Computed values

C_N substitutional defect at the 180° DW on (10-10) in wz-AlN, IDB* boundary (zigzag), defect carrying charge -1, sheet density of one defect per 185 Å², wall translated with a flat profile | r²SCAN+rVV10 (remark: not checked against measurements) | energy barrier for moving the defect-free domain wall over the same wall area: 6.034 eV